Calculated properties

[r²SCAN] α-Al2O3 (R-3c), Pt on Al's site: Q_Bader(Pt), q = +2 = 1.79 e, Q_Bader(Pt), q = +1 = 1.60 e, Q_Bader(Pt), q = 0 = 1.26 e, Q_Bader(Pt), q = -1 = 0.90 e, Q_Bader(Pt), q = -3 = -0.28 e
[r²SCAN] alpha-gallium oxide, Pt dopant on a Ga site (remark: this charge state isn't settled): Q_Bader(Pt), q = +3 = 1.91 e
[r²SCAN] GeSi3 (P-4m2), Pt on Si's site, an ordered alloy, on the 1c site with 4 Si neighbours at a mean 2.36 Å (remark: may be far off, from a poor partition): Q_Bader(Pt), q = +2 = -1.64 e, Q_Bader(Pt), q = +1 = -1.75 e, Q_Bader(Pt), q = 0 = -1.87 e, Q_Bader(Pt), q = -1 = -1.97 e
[r²SCAN] rutile SnO2 (P42/mnm), interstitial Pt: Q_Bader(Pt), q = +4 = 1.48 e, Q_Bader(Pt), q = +3 = 1.11 e, Q_Bader(Pt), q = +2 = 0.73 e